First-principles data

- Ti₂Nb₃MoC₆ in No. 12, (101̄) surface: r2SCAN E_surf 1.59 J m⁻²
- Li₃NiIr₅Zn in No. 8, (100) surface, spin polarisation off: PBEsol E_surf 1.83 J m⁻²
- Fe₈Co₇Cu in No. 221, (210) surface: r2SCAN E_surf 2.75 J m⁻²
- Ag2CuSbTe4 in I-42m, (101) surface: r2SCAN+rVV10 E_surf 0.33 J m⁻²
- Ge₂Te₃ in No. 166, (0001) surface: r2SCAN E_surf 0.06 J m⁻²
- Sc₂GeN in No. 194, (101̄1) surface: r2SCAN E_surf 1.50 J m⁻²
- ZrPd₂ in No. 139, (112) surface: r2SCAN E_surf 1.73 J m⁻²
- Ag₃TaS₄ in No. 31, (110) surface: r2SCAN+rVV10 E_surf 0.28 J m⁻²
- CaAl₃ in No. 194, (101̄2) surface: r2SCAN E_surf 0.87 J m⁻²
- NaCa₃Gd₄Ti₃Ta₄NbO₂₈ in No. 1, (101) surface: r2SCAN E_surf 1.31 J m⁻²
- PbHfO₃ in No. 161, (112̄6) surface: r2SCAN E_surf 1.18 J m⁻²
- SO₂Cl₂ in No. 43, (100) surface: r2SCAN+rVV10 E_surf 0.09 J m⁻²
- Y7ZrW4N16 in P-1, (021) surface: r2SCAN E_surf 1.45 J m⁻²
- AlSi3C3N in P3m1, (0001) surface: r2SCAN (remark: may be polar) E_surf 3.77 J m⁻²
- K6Mg3As4S14 in I213, (211) surface: r2SCAN (remark: may be polar) E_surf 0.46 J m⁻²
- Ca₃ReN₃ in No. 63, (111) surface: r2SCAN E_surf 1.16 J m⁻²